Calculated properties

* Ba₂TiSnO₆ (space group Fm3̄m): DFT-r2SCAN effective LO phonon energy ħω_LO 75 meV
* PbFCl-type HoSF: DFT-r2SCAN effective LO phonon energy ħω_LO 43 meV